## hexagonal Ti₄AuC₂Sb (space group No. 187)
PBEsol results
density of states within about 0.4 eV of the Fermi level: 0.646 states/eV per atom

## orthorhombic red lead (space group No. 55), (100) slab, thickness t = 17.0 Å
SevenNet-l3i5 (machine-learned potential) results
surface energy: 0.23 J/m2

## KTaO3 (space group Pm-3m), W substituting for Ta, 1 in 8
r²SCAN+D3(BJ) results
remark: doubtful
net spin moment of the cell: 0.331 μB
largest spin moment on one atom: 0.047 μB

## FePt₂Au, film, in (112̄0) orientation,, thickness ≈ 8 Å, Li substituted for the outermost Au
LDA results
magnetic moment: 0.91 μB/atom

## LaAg3Al (space group I4mm), In substituting for Al, 1 in 5
r²SCAN+SOC results
density of states within about 0.4 eV of the Fermi level: 0.682 states/eV per atom

## tetragonal Fe₂Al (space group No. 139)
PBEsol results
remark: doubtful: it relaxed to a cell whose proportions differ from the given one's by over 8%
bulk modulus: 140 GPa

## orthorhombic InPd₄Sb₃ (space group No. 44), (010) slab, thickness t = 16.8 Å
r²SCAN+SOC results
remark: doubtful: it includes the strain energy of another functional's geometry
surface energy: 1.07 J/m2

## orthorhombic La₄As₂TeS (space group No. 74), neutral tellurium vacancy (V_Te), simulation box of 32 atoms
rMS-RPBEl results
density of states within about 0.4 eV of the Fermi level: 0.480 states/eV per atom

## rhombohedral RbAgF₂ (space group No. 166), (101̄0) slab, thickness t = 4.7 Å
r²SCAN results
calculated band gap: 2.42 eV

## orthorhombic SnSi₄Ge₅ (space group No. 44), neutral tin on the germanium site (Sn_Ge) (site 2 of 5), 30-site supercell, all Δμ = 0 relative to the elemental phases
LDA results
remark: doubtful: it includes the strain energy of another functional's geometry
formation energy: 0.13 eV

## rhombohedral MgSn₂As₂ (space group No. 166), (112̄0) slab, thickness t = 6.1 Å
HSE06 results
remark: doubtful: this k-mesh is coarse for a metal
electron affinity: 3.67 eV

## monoclinic YInGeS₄ (space group No. 4), neutral indium on the yttrium site (In_Y), 28-site supercell, all Δμ = 0 relative to the elemental phases
SCAN+rVV10 results
remark: doubtful: it includes the strain energy of another functional's geometry
formation energy: 4.72 eV

## tetragonal Hg₂SiS₄ (space group No. 82), gallium dopant on a mercury site (Ga_Hg) (site 2 of 2), 1-in-10 replacement
PBEsol results
substitution energy: -0.06 eV

## tetragonal Zr₂TaRh (space group No. 123), neutral zirconium on the tantalum site (Zr_Ta), simulation box of 32 atoms
PBEsol results
density of states within about 0.4 eV of the Fermi level: 0.914 states/eV per atom

## monoclinic Mg₂IrZn₂ (space group No. 15)
PET-OMAD-S (machine-learned potential) results
volume: 15.3 Å³/atom

## TiIrSi (space group Pnma), Au substituting for Ir, 1 in 8
r²SCAN+SOC results
substitution energy: 1.61 eV